DFT results

HfCu4Al [F-43m], neutral Cu-on-Hf antisite, 48-atom cell by HISS -> density of states within about 0.4 eV of the Fermi energy 0.265 states/eV per atom
Cs2Tl3I4Br [C2/m, no. 12] by hybrid DFT (HSE06) -> computed VBM–CBM gap 3.54 eV